DFT-r2SCAN gives Va_{Au}⁰ in YAuBi2 (#123) (32-atom simulation cell) an average outward relaxation of the first-neighbor shell around the defect of -0.013 Å and a largest displacement of a host atom of 0.292 Å. DFT-r2SCAN predicts that Rb8Pt2As3P (#8) has a mean nearest-neighbour distance of As of 2.346 Å and a mean nearest-neighbour distance of P of 2.220 Å. r2SCAN+D3(BJ) predicts that Va_{La}⁰ (next to 2 Ir) in La5IrGa2 (#55) (32 atoms per supercell, pure elements as reference) has a ΔE_f of 1.99 eV. DFT-r2SCAN gives an isolated sheet of Zr3TiSe8 (#166) (layer count 1) an ionization potential (IP) of 5.78 eV.